Calculated properties

Within r²SCAN+rVV10, the monoclinic Ta2O5 (111)/cubic Fe (110) interface (remark: this method missed its lab check) is found to have a bulk static εr of the film material along the surface normal of 26.0 and a bulk high-frequency dielectric constant of the film material along the film normal of 5.01.